DFT results

According to PET-OMat-S (machine-learned potential), Y₂CoIn₂ in C2/m, no. 12 has a Debye temperature from elastic constants of 221.7 K.
At the PBEsol level, Ta₂WMo₈ in C2/m, no. 12 shows a Debye temperature from elastic constants of 413.8 K.
According to PET-OMAD-S (machine-learned potential), ZnSnBiSb in Cc, no. 9 has a Debye temperature from elastic constants of 168.2 K.
According to PBEsol, Y5HfP6 in C2/m has a Debye temperature from elastic constants of 430.2 K.
According to r2SCAN, HfZr₄In in P2/m, no. 10 has a Debye temperature from elastic constants of 263.0 K.
At the r2SCAN level, Ga₃PAs₂ in Pm, no. 6 shows a Debye temperature from elastic constants of 379.3 K.
According to MACE-MPA-0 (machine-learned potential), Ba₂HgP₂ in Cmc2₁, no. 36 has a Debye temperature from elastic constants of 192.3 K.
According to r2SCAN, ScAl₄As₃Se₃ in Pmm2, no. 25 has a Debye temperature from elastic constants of 264.0 K.
At the PBEsol level, Pt3Ag7 in Pmm2 shows a Debye temperature from elastic constants of 241.7 K.
At the PBEsol level, double perovskite Ca₂CoTeO₆ shows a Debye temperature from elastic constants of 476.6 K.
At the PBEsol level, Zr₆N₂O in Pnnm, no. 58 shows a Debye temperature from elastic constants of 476.1 K.
According to PBEsol, Li₂RaGeSe₄ in I4̄2m, no. 121 has a Debye temperature from elastic constants of 207.0 K.
According to PET-OMat-S (machine-learned potential), Ag₁₂In₂Sn in I4/m, no. 87 has a Debye temperature from elastic constants of 169.4 K.
According to SevenNet-l3i5 (machine-learned potential), Cs2PbGe2Te4 in C2/m has a Debye temperature from elastic constants of 103.7 K.
At the MACE-MPA-0 (machine-learned potential) level, Y₅Ge₄ in C2/m, no. 12 shows a Debye temperature from elastic constants of 334.4 K.
At the PBEsol level, Nb₂W₂Mo in Fmm2, no. 42 shows a Debye temperature from elastic constants of 368.3 K.
At the PBEsol level, TaPtZn₂ in P4mm, no. 99 shows a Debye temperature from elastic constants of 314.5 K.
According to PBEsol, RuCuO₄ in P2₁/c, no. 14 has a Debye temperature from elastic constants of 528.1 K.
At the PBEsol level, In₃SbS₆ in P2₁/m, no. 11 shows a Debye temperature from elastic constants of 228.7 K.
According to PET-MAD-S 1.6 (machine-learned potential), ZnCd₅Se₃S₃ in Pm, no. 6 has a Debye temperature from elastic constants of 208.2 K.
According to PBEsol, Zr₆RuSe₂ in P6̄2m, no. 189 has a Debye temperature from elastic constants of 347.6 K.
At the r2SCAN level, MgHgZn₂S₄ in Cm, no. 8 shows a Debye temperature from elastic constants of 273.5 K.
At the r2SCAN level, NbMo₂Pt₂Si₆ in Cm, no. 8 shows a Debye temperature from elastic constants of 399.6 K.
According to PBEsol, SrCuO₄ in P1̄, no. 2 has a Debye temperature from elastic constants of 343.9 K.
According to PBEsol, YZrN₂ in R3̄m, no. 166 has a Debye temperature from elastic constants of 681.1 K.
At the PBEsol level, Ni2SnSb in Pmmn shows a Debye temperature from elastic constants of 335.0 K.
At the PBEsol level, CaLa2Ir in R-3m shows a Debye temperature from elastic constants of 137.5 K.
According to PBEsol, Pd8AgZn2 in Immm has a Debye temperature from elastic constants of 273.7 K.
According to PBEsol, Sc2GaAlO6 in R-3 has a Debye temperature from elastic constants of 661.9 K.
At the PBEsol level, KRhTe₂ in R3m, no. 160 shows a Debye temperature from elastic constants of 215.6 K.
According to PBEsol, BeZnTe₂ in Pmc2₁, no. 26 has a Debye temperature from elastic constants of 267.5 K.
According to PBEsol, KIn2ClBr2 in I4/mmm has a Debye temperature from elastic constants of 140.1 K.